First-principles data

With r2SCAN+rVV10, we obtain for the band of the Si-H stretch of SiH bonded to three Si (2 modes per cell) at the reacting site before the step Si-H* + HfI4 → Si-HfI3* + HI on Si(100)-(2×1), with one H on each dimer atom (1.2 nm² cell) an intensity-weighted ⟨ν̃_harm⟩ of 2156 cm⁻¹, a Morse estimate of the anharmonic vibrational wave number of 2075 cm⁻¹ and a harmonic wavenumber with deuterium substituted for hydrogen of 1551 cm⁻¹.
Calculations on a copper–aluminum defect pair (Cu_i–Al_Si) in alpha-quartz silicon dioxide (charge 0, C1 symmetry, local vibrational mode: the only one, mostly of atoms other than the defect's Al, in a phonon gap) with RPBE at r2SCAN's lattice (remark: its lab check passed, but had no case like this) yield a harmonic vibrational wavenumber of 957 cm⁻¹.
Calculations on the band of the Si-N stretch of NH2 bonded to Si (mixed with the motion of the slab's own bonds; one mode per cell) at the reacting site before the step N-H* + SiH3(NiPr2) → N-SiH3* + HNiPr2 on β-phase Si3N4 (0001) surface with areal densities of 6.0 NH2/nm² and 6.0 NH/nm² (1.5 nm² cell) with r2SCAN+rVV10 (remark: such values missed their lab check in r2SCAN+rVV10) yield an ω_harm of 838 cm⁻¹ and a harmonic wavenumber with deuterium substituted for hydrogen of 796 cm⁻¹.
With GGA-PBEsol, we obtain for N on Ge's site next to P on Ge's site in diamond-cubic Ge [Fd-3m] (at the measured lattice, charge 0, C3v symmetry, local vibrational mode: the 3rd highest of 3) an ω_harm (64-site cell, 1 k-point) of 295 cm⁻¹.